LC-ωPBE-D3(BJ)/SMD//B3LYP-D4 run on Si-H cleavage by HF2⁻(aq) in SiH2(OH)-H, 3 further explicit waters, etchant at 1 mol/L, associative path (remark: this method missed its lab check; the change with temperature is unreliable) finished: log₁₀(k_TST/s⁻¹) per bond (80 °C, [etchant] = 1 M) = 2.5
PBE0-D3(BJ)/SMD//B3LYP-D4 run on Si-N cleavage by F⁻(aq) + NH4⁺(aq) in Si(OH)3-NHSi(OH)3 (SiN cluster model), 3 further explicit waters, etchant at 1 mol/L, its parts already together, associative path (remark: this method missed its lab check; the change with temperature is unreliable; ωB97M-V's Si-N barriers are far below those from measured etch rates) finished: base-10 logarithm of the per-bond Eyring rate in s⁻¹ at 80 °C and a pre-associated etchant concentration of 1 mol L⁻¹ = 5.8
LC-ωPBE-D3(BJ)/SMD//B3LYP-D4 run on breaking of the Si-Si bond in Si(NH2)3-SiH3 by HF2⁻ in water (silicon-rich nitride modelled as a cluster), 3 further explicit waters, etchant at 1 mol/L, associative path (remark: this method missed its lab check; the change with temperature is unreliable; probably overstates the barrier, as another protonated group would leave first; a lower path may exist) finished: log₁₀(k_TST/s⁻¹) per bond (80 °C, [etchant] = 1 M) = 2.2
PBE0-D3(BJ)/SMD//B3LYP-D4 run on the aqueous cleavage of the Si-N bond of Si(NH2)2(OH)-NHSiH3 (a cluster model of silicon nitride) by water, 4 further explicit waters, in pure water, associative path (remark: this method missed its lab check; the change with temperature is unreliable; ωB97M-V's Si-N barriers are far below those from measured etch rates) finished: log10 of the Eyring rate constant per bond (s⁻¹) in pure water at 80 °C = 3.2, log10 of the Eyring rate constant per bond (s⁻¹) in pure water at 160 °C = 3.2
PBE0-D3(BJ)/SMD//B3LYP-D4 run on Si–O bond cleavage in SiF3-OSi(OH)3 (a cluster model of SiO2) by HF in aqueous solution, 2 further explicit waters, etchant at 1 mol/L, associative path (remark: this method missed its lab check; the change with temperature is unreliable) finished: log₁₀(k_TST/s⁻¹) per bond (80 °C, [etchant] = 1 M) = 4.4
PBE0-D3(BJ)/SMD//B3LYP-D4 run on oxidation by aqueous H2SO5 of the Si-Si bond at a (100)-like SiH2-Si edge site of the H-terminated Si10 cage model of silicon, 3 further explicit waters, etchant at 1 mol/L, its parts already together, one-step oxidation (remark: this method missed its lab check; the change with temperature is unreliable) finished: base-10 logarithm of the per-bond Eyring rate in s⁻¹ at 80 °C and a pre-associated etchant concentration of 1 mol L⁻¹ = -7.3, base-10 logarithm of the per-bond Eyring rate in s⁻¹ at 130 °C and a pre-associated etchant concentration of 1 mol L⁻¹ = -6.0
ωB97M-V/C-PCM//B3LYP-D4 run on aqueous cleavage of the Si-H bond of SiH(NH2)2-H (a cluster model of hydrogen-rich nitride or polysilazane) by water, 3 further explicit waters, in pure water, associative path (remark: this method missed its lab check; the change with temperature is unreliable; another path, with a much lower barrier, may be taken instead) finished: log10 of the Eyring rate constant per bond (s⁻¹) in pure water at 80 °C = 0.3, log10 of the Eyring rate constant per bond (s⁻¹) in pure water at 160 °C = 1.2
PBE0-D3(BJ)/SMD//B3LYP-D4 run on the aqueous oxidation of the Si-H bond of Si(SiH3)(CH3)(OH)-H (a cluster model of silicon with carbon) by peracetic acid, 3 further explicit waters, etchant at 1 mol/L, multistep oxidation (remark: this method missed its lab check; the change with temperature is unreliable) finished: log₁₀(k_TST/s⁻¹) per bond (80 °C, [etchant] = 1 M) = -3.2
PBE0-D3(BJ)/SMD//B3LYP-D4 run on the aqueous cleavage of the Ge-Ge bond of GeH(OH)2-GeH3 (a cluster model of germanium) by NH2O⁻, 3 further explicit waters, etchant at 1 mol/L, associative path (remark: this method missed its lab check; the change with temperature is unreliable; ωB97M-V's barriers for Ge and SiGe are far above those from measured etch rates) finished: log₁₀(k_TST/s⁻¹) per bond (80 °C, [etchant] = 1 M) = 0.7
LC-ωPBE-D3(BJ)/SMD//B3LYP-D4 run on the aqueous cleavage of the Si-O bond of Si(OH)2-O in the ring Si(OH)2O(SiH2O)4 (a cluster model of SiO2) by HF with HCl, 3 further explicit waters, etchant at 1 mol/L, its parts already together, associative path (remark: this method missed its lab check; the change with temperature is unreliable) finished: base-10 logarithm of the per-bond Eyring rate in s⁻¹ at 80 °C and a pre-associated etchant concentration of 1 mol L⁻¹ = 2.3
LC-ωPBE-D3(BJ)/SMD//B3LYP-D4 run on the aqueous oxidation of the Si-Ge bond of Si(GeH3)(SiH3)(OH)-GeH3 (a cluster model of SiGe) by peracetic acid, 3 further explicit waters, etchant at 1 mol/L, multistep oxidation (remark: this method missed its lab check; the change with temperature is unreliable; ωB97M-V's barriers for Ge and SiGe are far above those from measured etch rates) finished: log₁₀(k_TST/s⁻¹) per bond (80 °C, [etchant] = 1 M) = -4.6
PBE0-D3(BJ)/SMD//B3LYP-D4 run on H2SO5-mediated oxidation of the SiGe model compound SiH2(GeH3)–H at the Si–H bond in water, 3 further explicit waters, etchant at 1 mol/L, its parts already together, one-step oxidation (remark: this method missed its lab check; the change with temperature is unreliable; B3LYP-D4 and ωB97M-V disagree, so the saddle may be misplaced) finished: base-10 logarithm of the per-bond Eyring rate in s⁻¹ at 80 °C and a pre-associated etchant concentration of 1 mol L⁻¹ = -4.3, base-10 logarithm of the per-bond Eyring rate in s⁻¹ at 130 °C and a pre-associated etchant concentration of 1 mol L⁻¹ = -3.1
r2SCAN-D4/SMD//B3LYP-D4 run on Al–As bond cleavage in Al(OH)2(H2O)-AsH2 (a cluster model of AlAs) by HF in aqueous solution, 3 further explicit waters, etchant at 1 mol/L, a path on which the metal first binds the new group (remark: this method missed its lab check; the change with temperature is unreliable; the metal has fewer neighbors than in many solids, so may react far more easily than its film; the metal may hold too few waters; ωB97M-V's barriers on metals are below measured ones) finished: log₁₀(k_TST/s⁻¹) per bond (80 °C, [etchant] = 1 M) = 6.8
LC-ωPBE-D3(BJ)/SMD//B3LYP-D4 run on reaction in water of the H2PO4⁻ anion with the silicon nitride model compound Si(NH2)2F-N(SiH3)2 to break the Si–N bond, 3 further explicit waters, etchant at 1 mol/L, associative path (remark: this method missed its lab check; the change with temperature is unreliable; probably overstates the barrier, as another protonated group would leave first; ωB97M-V's Si-N barriers are far below those from measured etch rates) finished: log₁₀(k_TST/s⁻¹) per bond (80 °C, [etchant] = 1 M) = 4.5, log₁₀(k_TST/s⁻¹) per bond (160 °C, [etchant] = 1 M) = 6.0
PBE0-D3(BJ)/SMD//B3LYP-D4 run on aqueous-phase oxidation of the germanium–silicon bond in GeH3-SiH3 (a model cluster for SiGe) using H2O2 as the oxidant along with NH3, 3 further explicit waters, etchant at 1 mol/L, its parts already together, multistep oxidation (remark: this method missed its lab check; the change with temperature is unreliable; ωB97M-V's barriers for Ge and SiGe are far above those from measured etch rates) finished: base-10 logarithm of the per-bond Eyring rate in s⁻¹ at 80 °C and a pre-associated etchant concentration of 1 mol L⁻¹ = 0.6
ωB97M-V/C-PCM//B3LYP-D4 run on the aqueous cleavage of the Si-O bond of Si(CH3)(OH)2-OSiH3 (a cluster model of a low-k organosilicate) by HF, 1 further explicit water, etchant at 1 mol/L, associative path (remark: this method missed its lab check; the change with temperature is unreliable) finished: log₁₀(k_TST/s⁻¹) per bond (80 °C, [etchant] = 1 M) = -2.2